Simulation summary

## La₂NiSb₂ (P6₃/mmc, hexagonal)
r2SCAN+rVV10 results
resistivity times mean free path along worst axis: 161 ×10⁻¹⁶ Ω m²

## palmierite-type strontium phosphate
DFT-r2SCAN results
elastic constant (C11): 159 GPa
elastic constant (C12): 65.9 GPa
elastic constant (C13): 55.0 GPa
elastic constant (C33): 201 GPa
elastic constant (C44): 47.2 GPa
elastic constant (C14): -10.7 GPa

## La₄AgO₇ (C2/m, monoclinic)
DFT-r2SCAN results
elastic constant (C11): 238 GPa
elastic constant (C12): 125 GPa
elastic constant (C13): 76.4 GPa
elastic constant (C22): 239 GPa
elastic constant (C23): 57.4 GPa
elastic constant (C33): 140 GPa

## Ta₄GaSi (I422, tetragonal)
DFT-r2SCAN results
shear modulus: 132 GPa
Young's modulus: 329 GPa
Poisson ratio: 0.25
density: 13.9 g/cm³
hydrostatic bulk modulus: 217 GPa
universal anisotropy index: 0.24

## La₆BiAs₂Se₃ (C2/m, monoclinic)
r2SCAN+rVV10 results
interband ε2 (0.5 eV): 14
interband ε2 (0.75 eV): 3.7
interband ε2 (1 eV): 1.5
interband ε2 (1.25 eV): 0.87
interband ε2 (1.5 eV): 0.81
interband ε2 (2 eV): 3.1

## Mn2FePt (I-4m2)
DFT-r2SCAN results
calculated band gap with spin-orbit coupling: 0.00 eV

## ScHfRh2 (P4/mmm)
DFT-r2SCAN results
volume: 16.9 Å³/atom

## C₁₂H₁₇NO₄S (P2₁, monoclinic)
r2SCAN+rVV10 results
field gradient Vzz (N): -10.8 ×10²¹ V/m²
field gradient's asymmetry (N): 0.18
quadrupole coupling size (N): 5.35 MHz
highest NQR line (N): 4.25 MHz
field gradient Vzz (S): 4.28 ×10²¹ V/m²
field gradient's asymmetry (S): 0.52